- CdSbS2Br [C2/m, monoclinic]: DFT (r2SCAN) elastic constant (C11) 52.0 GPa, elastic constant (C12) 25.7 GPa, elastic constant (C13) 16.4 GPa, elastic constant (C22) 87.3 GPa, elastic constant (C23) 25.0 GPa, elastic constant (C33) 41.0 GPa
- Mg2AuAs [Amm2, orthorhombic]: DFT (r2SCAN) calculated band gap 0.0 eV
- Ca2SeS [P4/nmm]: hybrid DFT (HSE06) calculated least direct gap 3.11 eV, calculated band gap with spin-orbit coupling 2.98 eV, calculated least direct gap with spin-orbit coupling 2.98 eV
- LaY2Al6 [P6/mmm, hexagonal]: DFT (r2SCAN) electrons per atom (filled shells, La 5d) 2.6, band centre from the Fermi level (filled shells, La 5d) -2.03 eV, electrons per atom (filled shells, La 4f) 0.1, band centre from the Fermi level (filled shells, La 4f) -1.58 eV, electrons per atom (filled shells, Y 4d) 2.2, band centre from the Fermi level (filled shells, Y 4d) -1.94 eV
- SrLaNi2Ge4 [Amm2, orthorhombic]: DFT (r2SCAN) unscreened plasma energy of free electrons 4.35 eV, least unscreened plasma energy over polarisations 3.10 eV, lowest plasmon 14.65 eV, sunlight absorbed by an opaque piece 47 %, daylight through a 10 nm film 34 %, width of hyperbolic range 0.00 eV
- KNa2RhF6 [P2_1/c, monoclinic]: DFT (r2SCAN) mean Bader basin volume (K) 19.7 Å³, mean Bader basin volume (Na) 8.7 Å³, mean Bader basin volume (Rh) 12.2 Å³, mean Bader basin volume (F) 15.5 Å³
- ordered Mg0.5Cd0.5SiAs2 [I-4, tetragonal]: DFT (r2SCAN) electrons per atom (filled shells, Cd 4d) 10, band centre from the valence band top (filled shells, Cd 4d) -8.31 eV, electrons per atom (filled shells, Si 3p) 2.4, electrons per atom (filled shells, As 4s) 1.6, band centre from the valence band top (filled shells, As 4s) -10.67 eV, electrons per atom (filled shells, As 4p) 4.1
- Sn4SiTe6 [Cc]: r²SCAN+rVV10 volume 36 Å³/atom